Computed values

Task: estimate the r2SCAN+rVV10 result for Cmcm SrSn(010) on I4/mmm Sr2TiO4(110) (remark: this method failed a lab check: work of separation).
Answer: work of separation 0.88 J m-2

Q: What does r2SCAN with HSE06 band edges give for TiRu on GaN(0001) (remark: this method failed its lab check)?
A: The Schottky barrier to the conduction band is 0.46 eV and the Schottky barrier to the valence band is 2.69 eV.

Q: What does r2SCAN+rVV10 give for F-43m InSb (110) on a Pnma Sb2Se3 (100) substrate?
A: The work of separation is 0.24 J m-2, the shortest distance across the interface is 2.65 Å and the interface dipole is -0.09 eV.

Task: estimate the a dielectric-dependent hybrid + spin-orbit coupling result for the KNbO3–SrZrO3 heterointerface on a (001) KNbO3 substrate.
Answer: VBO (KNbO3 − SrZrO3) 0.453 eV, computed band gap of KNbO3 2.889 eV and computed band gap of SrZrO3 5.905 eV

Task: estimate the DFT (r2SCAN) result for AlGaN2 (0001) covered by YAu.
Answer: interface energy per unit area 0.04 J m-2

Q: What does r2SCAN+rVV10 with HSE06 band edges give for Fm-3m BaSe(100) on F-43m GaAs(110)?
A: The VBO (BaSe − GaAs) is -0.76 eV and the CBO (BaSe − GaAs) is 0.61 eV.

Task: estimate the r2SCAN+rVV10 result for P4_2/mnm IrO2 (101) on a C2/c Ba2ZnO3 (001) substrate (remark: this method failed a lab check: work of separation).
Answer: work of separation 1.41 J m-2

Q: What does r2SCAN+rVV10 with HSE06 band edges give for the I-42m Cu2HgGeS4 (110)/F-43m HfPdSn (110) heterojunction?
A: The VBO (Cu2HgGeS4 − HfPdSn) is -0.29 eV and the CBO (Cu2HgGeS4 − HfPdSn) is 0.21 eV.

Q: What does r2SCAN with HSE06 band edges give for the Zn3Ir/SiO2 interface (remark: a learned potential made the glass; doubtful)?
A: The Schottky barrier to the valence band is 5.452 eV.

Task: estimate the r2SCAN+rVV10 with HSE06 band edges result for Ia-3 Y2O3 (110) covered by Cmcm TiSi2 (021) (remark: this method failed a lab check: a barrier's change between two metals on one substrate).
Answer: Schottky barrier to the conduction band 1.48 eV and Schottky barrier to the valence band 4.20 eV

Q: What does r2SCAN+rVV10 with HSE06 band edges give for P2_1/c As2S3 (010) covered by Cmcm LaRh (010) (remark: this method failed a lab check: a barrier's change between two metals on one substrate)?
A: The Schottky barrier to the conduction band is 1.40 eV and the Schottky barrier to the valence band is 1.30 eV.

Q: What does r2SCAN with HSE06 band edges give for SiGe (110) covered by YPt3 (remark: this method failed its lab check)?
A: The Schottky barrier to the conduction band is 0.81 eV and the Schottky barrier to the valence band is 0.23 eV.